[LAK ΔSCF on r2SCAN geometries] amorphous phase of In-Ga-Zn-O with 3:1:1 cation stoichiometry, In atom (with a share of the trapped electrons; neighbours O at 2.16, 2.17, 2.30 and 2.36 Å; nearest metal Ga at 2.66 Å; 4.73 Å from the defect) at an O vacancy holding one H (charge -1; as H on metal; the missing O was bonded to 2 In and 1 Ga; nearest metals In at 2.0 Å, Ga at 2.2 Å, In at 2.3 Å, In at 3.4 Å and Ga at 3.6 Å) (remark: not checked against measurements; a learned potential made the glass; metals trap two of the electrons, and in HSE06 such forms are almost never as stable as charge +1; without the cell's charged background, about 0.2 eV higher per unit of positive charge): In 3d XPS binding energy shift vs. the mean over In atoms in the defect-free film = -0.13 eV
[r2SCAN+rVV10] α-cristobalite SiO2(101) with 4.9 single silanols per nm², band of the rock of CH2 bonded to C and O (mixed with the O-C stretch of CH2 bonded to C and O; the 2nd highest in wavenumber of 3 such; one mode per cell) at the reacting site after the step O-HfCl3* + glycol → O-HfCl2(OCH2CH2OH)* + HCl (earlier: HfCl4 binds at O-H and loses Cl as HCl), 1.6 nm² cell (remark: such values missed their lab check in r2SCAN+rVV10; the product may have lower forms): harmonic vibrational frequency = 875 cm^-1, ω_harm (D in place of H) = 734 cm^-1
[rev-vdW-DF2] S absorbed interstitially below the stepped Rh(211) surface, 1.4 S nm⁻², minimum-energy site for 2.15 Å ≤ depth ≤ 4.3 Å (remark: metastable, as a structure with a displaced host atom lies lower): height of the sulfur atom over the uppermost atoms of the pristine surface = -3.63 Å, shortest S–Rh distance = 2.14 Å, QTAIM charge of S = -0.13 e
[r²SCAN] Ag₃Sn (#59), (001) surface plane, D0a structure, axes b < c < a, 15.6 Å slab, relaxed in the 1×1 cell, cut between atomic planes 1.75 Å apart, with Ag and Sn outermost on both sides, for the outermost Sn atom: out-of-plane displacement Δz from the bulk site (positive outward) = 0.08 Å, displacement parallel to the surface from the ideal bulk site = 0.00 Å, Bader charge = 0.21 e, shortest Sn-Ag interatomic distance = 2.958 Å
[binary-encounter-Bethe (BEB) theory on G0W0 levels//ωB97X-D3(BJ)] gaseous Co(OH)2, name: dihydroxocobalt (remark: not checked against measurements): maximum of the total ionization cross section σ_ion(E) for electron collisions = 7.87 Å², electron energy at the ionization cross section maximum = 100 eV
[TASK] interstitial H near the interfaces of HfO₂ on an interfacial SiO₂ layer on Si(001), 2.0 Å from the second SiO₂/HfO₂ interface, numbered 3, into amorphous HfO₂, charge +1 bonded to 1 O, charge -1 bonded to 2 Hf (remark: one site in one model; one charge is only metastable; its depth differs with its charge; the same calculation in HSE06 missed its lab check): ε(+1/-1) − E_VBM, Si = -0.02 eV
[rev-vdW-DF2] subsurface O interstitial in Pd(111), weakest-bound of 3 O_ads per cell (5.0 nm⁻²) taken to its lowest-energy O_sub site ≤ 2.15 Å deep, the rest remaining O_ads: lowest of the three vibrational frequencies of O (host atoms fixed) = 431 cm^-1, wavenumber ν̃ of the second highest of three localised oxygen vibrations in a static lattice = 547 cm^-1, O vibrational frequency (highest of three modes, frozen lattice) = 624 cm^-1
[TASK on r2SCAN geometries] ZnTe (F-43m) with a substitutional chlorine concentration of 1.1×10²¹ cm⁻³ (6.25% of the tellurium sublattice), periodic impurity array (q = 0), undoped r2SCAN+rVV10 latt. params., w/o SOC (remark: not checked against measurements; the sampled k-points may miss some valleys): Fermi level position above the CBM (pristine host, same electron density, compensating jellium) = 0.592 eV
[PBE0-D3(BJ) on r2SCAN+rVV10 geometries] vitreous As₂Se₃, one HF molecule, energetically preferred site in one glass model, centered 2.72 Å from the nearest atom of the unperturbed network, closest approach H–Se at 2.17 Å (remark: not checked against measurements; a learned potential made the glass): dissolution energy (referenced to the free gas, negative if favorable) = -0.45 eV
[rev-vdW-DF2] reaction Ru(CH2CHCH2)2(cod)* + O* → Ru(CH2CHCH2)(CH2CCH2)(cod)* + OH* on Ru(0001) precovered with 7.5 O per nm², 1.59 nm² cell, cod: 1,5-cyclooctadiene (remark: this method missed its lab check on clean surfaces' barriers): activation energy Ea (reference: reactants adsorbed separately) = 1.56 eV
[rev-vdW-DF2] CH adsorbate on D0₂₃-type ZrAl₃(110), Al termination: closest C(ads)–Al(surf) contact = 1.89 Å, closest C(ads)–Zr(surf) contact = 2.65 Å, C–H bond length in the adsorbate = 1.11 Å
[r2SCAN+rVV10] co-substituted antipolar Pbca-ZrO₂ with La at a cation fraction of 6.25% and H at an anion fraction of 3.12%, fully relaxed, single Zr₃₀La₂O₆₂H₂ SQS: effective coordination number around La = 7.0, mean bond length of lanthanum atoms = 2.370 Å, effective coordination number around Zr = 6.8, mean bond length of zirconium atoms = 2.149 Å, effective coordination number around O = 3.4, mean bond length of oxygen atoms = 2.154 Å
[transition-state theory on RPBE//r2SCAN+rVV10] otherwise clean Si₀.₅Ge₀.₅(001)-2×1 with its in-plane lattice constant fixed to that of Si (strain −2.0%), reaction CH2* → CH* + H* (decomposition of an adsorbed fragment; the group's H moves to a surface Si atom that is two bonds from its site) bridging the two atoms of one dimer (Si and Si), 2.36 nm² simulation cell (remark: r2SCAN+rVV10 missed its lab check on barriers; one random arrangement of the alloy): log10 of the rate constant in s⁻¹ at 400 °C = -0.9, log10 of the rate constant in s⁻¹ at 600 °C = 2.4, log10 of the rate constant in s⁻¹ at 800 °C = 4.4, log10 of the rate constant in s⁻¹ at 1000 °C = 5.8
[HSE] wurtzite GaN (P63mc), S on N's site next to a vacancy of Ga, charge +1, spin 3/2, about C3v symmetry, nucleus: Ga with 3 N at 1.92 to 1.93 Å and 1 S at 2.29 Å, 3.32 Å from the atom with the most spin, mean of 3 alike (remark: the ground state is unsure; the isotropic part lacks core polarization): smallest-magnitude principal value of the ⁶⁹Ga hyperfine tensor = -0.64 MHz, ⁶⁹Ga A-tensor eigenvalue of intermediate magnitude = -1.05 MHz, ⁶⁹Ga principal hyperfine coupling constant (largest in magnitude) = 2.02 MHz
[rev-vdW-DF2] Al(CH₃) adsorbed on the Al/Rh-terminated (110) surface of RhAl precovered with Al at 9.9 nm⁻², periodic surface cell of 1.01 square nanometres: Bader charge on the adsorbate (net) = 0.96 e, work function shift upon adsorption = 0.01 eV, highest harmonic vibrational frequency of the adsorbate = 3005 cm^-1
[r²SCAN] hydrogen interstitial (H_i) in a-In-Al-Zn-O with In:Al:Zn = 3:1:2, Fermi energy at EC, chemical potential set by ½H₂ (remark: a learned potential made the glass; not checked against measurements): standard deviation of the formation energy over sites, charge state +1 = 0.21 eV, standard deviation σ of the site-resolved formation energies at charge -1 (hydridic H only at charge -1) = 0.26 eV
[PBEsol ΔSCF on r2SCAN+rVV10 geometries] hydroxylated α-Al2O3(0001), with 15.3 bridging OH per nm², O atom (bonded to C and Nb; accepting 2 H bonds from O; one of 5 alike) of intact adsorbed Nb(OEt)5, coverage 0.73 per nm² (remark: its lab check passed, but had no case like this): O 1s binding energy (referenced to the vacuum level of the adsorbate-free surface, calibrated to one measured line) = 535.77 eV, O 1s binding energy shift relative to the substrate peak = 1.43 eV
[ωB97M-V/C-PCM//B3LYP-D4] the aqueous cleavage of the Si-Si bond of SiH2F-SiH3 (a cluster model of silicon) by HF2⁻ with NH4⁺, 3 further explicit waters, etchant at 1 mol/L, its parts already together, associative path (remark: this method missed its lab check): Δ‡G at 25 °C (greatest increase from the reactants or any preceding local minimum) = 76.3 kJ/mol, common logarithm of the transition-state theory (TST) rate per bond per second with 1 molar pre-associated etchant at 25 °C = -0.6
[PW6B95-D3(BJ)//ωB97X-D3(BJ)] gaseous MoOCp(CO)(NO): singlet–triplet splitting E(T) − E(S) = 31.5 kJ/mol
[r2SCAN ΔSCF] amorphous In-Ga-Zn oxide (In:Ga:Zn = 3:1:2), O atom (of a hydroxyl; neighbours Ga at 1.92 Å (which has 4 O), Zn at 2.21 Å (3 O), In at 2.23 Å (6 O); H at 1.007 Å; 1.01 Å from the defect) at interstitial H (charge -1; as a hydroxyl; nearest metals Ga at 2.3 Å, Zn at 2.6 Å, In at 2.7 Å, Ga at 2.8 Å and In at 2.8 Å) (remark: a learned potential made the glass; it may ionize in a larger cell; metals trap two of the electrons, and in HSE06 such forms are almost never as stable as charge +1; without the cell's charged background, about 0.2 eV higher per unit of positive charge): O 1s XPS binding energy shift vs. the mean over O atoms in the defect-free film = 1.75 eV
[rev-vdW-DF2//r2SCAN+rVV10] Ge(111) terminated with one H per outermost Ge atom, etch step (*Ge)SiI3 + I(g) → *Ge• + SiI4(g) (I• breaking the last Si-Ge back bond, from the Si side), in-plane supercell area: 1.25 nm2 (remark: not checked against measurements; its electronic state is in doubt; without the halogen atom's spin-orbit coupling): reaction energy at infinite separation of both reactants and products = -0.70 eV, reaction energy before product desorption, relative to the separated reactants = -1.11 eV
[r2SCAN on HSE06 geometries] rock-salt MgO, pair made of a N substitutional on O and a vacancy on the O sublattice (N_O–V_O), charge 0, spin 1/2, about C2v symmetry, nucleus: O with 6 Mg at 2.09 to 2.14 Å, 2.09 Å from the atom with the most spin (remark: in a test radical the isotropic part was over 25% off the all-electron value): isotropic hyperfine parameter a for ¹⁷O = -18.4 MHz, axial component of the ¹⁷O hyperfine tensor, (A∥ − A_iso)/2 = -3.58 MHz
[ωB97M-V//ωB97X-D3(BJ)] the gas-phase abstraction Cu(P(CH3)3)(acac) + Cl → Cu(CH3C(O)CHC(CH2)O)(P(CH3)3) + HCl, acac: acetylacetonate (remark: this method missed its lab check on activation energies): doublet TS enthalpy relative to isolated reactants (T = 298 K) = -19.1 kJ/mol
[r2SCAN+rVV10] interstitial H near the interface of amorphous HfO2 on monolayer WS2, 0.4 Å into the monolayer WS2 from interface 1, bonded to 1 O at charge +1, bonded to 1 Hf at charge -1 (remark: one site in one model; its depth differs with its charge; the same calculation in HSE06 missed its lab check): U_eff (q = 0) = -3.34 eV
[HSE06 ΔSCF] orthorhombic Hf₀.₅Zr₀.₅O₂(100) film on an amorphous Al₂O₃ substrate, Zr atom (bonded to 6 O at 2.12 to 2.29 Å; 2.1 Å from the defect's centre; 1.4 Å into the orthorhombic Hf0.5Zr0.5O2 from the interface) at an O vacancy (charge -1; spin moment 1 μB; at the interface) in a stack (remark: atoms' shifts narrowly missed their lab check; one small model of the interface; the alloy is an ordered stand-in; the mean of any spin-split line): XPS binding-energy shift of Zr 3d from the same atom's defect-free value = -2.51 eV
[r2SCAN+rVV10] (-111)-oriented HfF₄ surface, top Hf atom (originally bonded to 6 F) carrying 4 acac (the surface has 4 F fewer), in-plane supercell area: 1.78 nm2 (remark: a state may be metastable; crowded by its periodic images): Bader charge of the Hf atom = 2.87 e, Q_Bader(ligands, total) = -2.42 e, outward displacement of the Hf atom = 0.24 Å, smallest bond length linking the hafnium atom to the surface = 2.12 Å, number of surface atoms still bonded to the Hf atom = 3
[ωB97X-D3(BJ)] first-order saddle point on the gas-phase ligand-exchange pathway from BBr₃ + TiCl₄ to BBr₂Cl + TiBrCl₃, spin multiplicity 1, reaction step 2/2: imag. freq. (abs. value) = 115 cm^-1, Hirshfeld fragment charge (first reactant) = -0.06 e
[a mean-field microkinetic model on r2SCAN+rVV10//rev-vdW-DF2 (worse than guessing on published processes)] thermal ALD of Mo on Mo(110) from Mo(PhMe)2, then O2, then H2, doses: 10 Pa for 2 s then 100 Pa for 10 s then 100 Pa for 10 s, with 5 s purges (remark: this model missed its lab check; depends on steps whose barriers are unknown; the model has no sink for the precursor's carbon, so any that stays limits growth; saturation is unsure, as dense layers rebuild the surface; self-limited growth, with solid MoO2 favoured): net Mo deposition per ALD cycle at 300 °C = 0.98 atoms/nm²
[r2SCAN+rVV10 on rescaled rev-vdW-DF2 geometries] rhodium incorporated at one Si lattice site 1.5 Å beneath the IrSi(011) surface (Si-terminated), axes chosen so that b < a < c (remark: the same calculation in rev-vdW-DF2 missed its lab check on pure metals; a whole plane shifted sideways, so it may depend on the slab's size; reference state: a whole plane shifted sideways, so it may depend on the slab's size): E_seg (vs. equivalent site 4.5 Å deep, negative when this site is preferred) = -0.45 eV
[PBEsol at r2SCAN's lattice] wurtzite AlN (P63mc), Hf on Al's site next to O on N's site, charge -2, C1 symmetry: minimum O-Al bond distance at the defect in the 72-site cell with one k-point = 1.794 Å
[transition-state theory on rev-vdW-DF2//r2SCAN+rVV10] 2×1 reconstructed (001) surface of 3C-SiC covered with H, reaction AlCH3(g) + H* → AlH(CH3)* (insertion in a surface bond) at a surface Si atom, 1.52 nm² simulation cell (remark: not checked against measurements): log₁₀ of the rate of crossing the barrier from the gas, per free site, in s⁻¹, at p = 1 Torr and T = 1100 °C = 1.5, log₁₀ of the rate of crossing the barrier from the gas, per free site, in s⁻¹, at p = 1 Torr and T = 1350 °C = 1.8, log₁₀ of the rate of crossing the barrier from the gas, per free site, in s⁻¹, at p = 1 Torr and T = 1600 °C = 2.0, log k (base 10, s⁻¹) referenced to the adsorbed state, T = 1100 °C = 10.2
[GGA-PBEsol] β-Si₃N₄(0001) (NH₂: 6.0 nm⁻², NH: 6.0 nm⁻²), band of the antisymmetric Si-N stretch of N bonded to Hf and two Si (one mode per cell) at the reacting site before the step N-HfCl3* + N2H4 → N-HfCl2(NHNH2)* + HCl (earlier: HfCl4 binds at N-H and loses Cl as HCl), slab model with a cell area of 1.5 nm² (remark: not checked against measurements; rough, from few k-points): IR band intensity per simulation cell (sum over both field directions parallel to the surface) = 710 km/mol